Computed values

According to r2SCAN-D4//ωB97X-D3(BJ), the gas-phase ion-pair formation e⁻ + AlMe2(dmae) → AlMe(dmae)⁺ + CH3⁻ + e⁻ (dmae: 2-dimethylaminoethoxo) (remark: not checked against measurements) has a thermodynamic threshold (T = 0 K) of 8.54 eV.
At the B2GP-PLYP-D3(BJ)//ωB97X-D3(BJ) level, the reaction CoF(NH₂)(g) + e⁻ → CoF(g) + NH₂⁻(g) (remark: not checked against measurements; a ground state's spin is unsure) shows a thermodynamic threshold (T = 0 K) of 3.03 eV.
At the ωB97M-V//ωB97X-D3(BJ) level, the gas-phase ion-pair formation e⁻ + SiMe(NH2) → SiMe⁺ + NH2⁻ + e⁻ (remark: not checked against measurements) shows a thermodynamic threshold (T = 0 K) of 10.70 eV.
According to B2GP-PLYP-D3(BJ)//ωB97X-D3(BJ), the electron-impact fragmentation of RuF₂(NH₂) gas into the anion RuF₂⁻ and the cation NH₂⁺ (remark: not checked against measurements; a ground state's spin is unsure) has a thermodynamic threshold (T = 0 K) of 11.19 eV.